{"compound": "Si(CH3)2(N(C(CH3)(NCH3))(CH3)) adsorbed on Ru(0001)", "method": "rev-vdW-DF2", "d_Si–C of the adsorbed species [angstrom]": 1.90}
{"compound": "cyclic surface species [CH(SiI)CHCHCHCH] on the Si termination of NbSi2(10-12)", "method": "rev-vdW-DF2", "d_Si–C of the adsorbed species [angstrom]": 1.95, "max. C-C bond length (adsorbate) [angstrom]": 1.55}